Al4FeGe2Y2 (I4/mmm) / SevenNet-0 (machine-learned potential) / bulk modulus K: 87 GPa
IO6RhSr (P312) / SevenNet-0+D3(BJ) (machine-learned potential) / bulk modulus K: 89 GPa
Ce2Co2GeH2Ti (P4mm) / SevenNet-l3i5 (machine-learned potential) / bulk modulus K: 78 GPa
AsIn6P2Sb3 (P3m1) / SevenNet-l3i5 (machine-learned potential) / bulk modulus K: 43 GPa
Pd8Tl (I4/mmm) / MACE-MPA-0 (machine-learned potential) / bulk modulus K: 136 GPa
MoN4TiV2 (P-6m2), constrained to the V2MoCrN4 lattice / r2SCAN / bulk modulus K: 404 GPa
CuGa2PSe2 (I-4m2) / PET-OMAD-S (machine-learned potential) / bulk modulus K: 72 GPa
HfCoGa2 (Cmcm) / PET-OMat-S (machine-learned potential) / bulk modulus K: 134 GPa
Ag5Sc4Zr (P4/mmm) / PBEsol / bulk modulus K: 97 GPa
Zr2Pt3 (I4/mmm) / PET-MAD-S 1.6 (machine-learned potential) / bulk modulus K: 146 GPa
BaGaSiF (P4/nmm) / PET-MAD-S 1.6 (machine-learned potential) / bulk modulus K: 52 GPa
Cd7MgS5Se3 (P3m1) / SevenNet-0 (machine-learned potential) / bulk modulus K: 48 GPa
SrLa2Se2F4 (I4/mmm) / SevenNet-0+D3(BJ) (machine-learned potential) / bulk modulus K: 64 GPa
Al3NP2 (P3m1) / PET-OMat-S (machine-learned potential) / bulk modulus K: 95 GPa
AlCa2Ga3Zn4 (C222), constrained to the Ca2Zn4AlSn3 lattice / r2SCAN / bulk modulus K: 26 GPa
B3AlN4 (Amm2) / r2SCAN / bulk modulus K: 314 GPa
BeCaS4Zn2 (I-42m) / PET-OMat-S (machine-learned potential) / bulk modulus K: 60 GPa
Br6CaLaNa (P3) / MACE-MPA-0 (machine-learned potential) / bulk modulus K: 31 GPa
AuMg2Pt9 (P4/mmm) / PBEsol / bulk modulus K: 227 GPa
LiMgPbPt (F-43m) / r2SCAN / bulk modulus K: 81 GPa
FeInY (C2/m) / r2SCAN / bulk modulus K: 68 GPa
C2NY6 (C2/m) / SevenNet-l3i5 (machine-learned potential) / bulk modulus K: 73 GPa
Co2Fe5Ni5 (C2/m) / EAM (force field) / bulk modulus K: 146 GPa
MgSc2GeO6 (R3) / PBEsol / bulk modulus K: 168 GPa